Calculated properties

crystal & space group & system & functional & E_vac − EF [eV] \\
\hline
monoclinic Hf3SSe7Ta & No. 8 & 2D sheet, 1-layer slab & PBE+D3(BJ) & 5.0 \\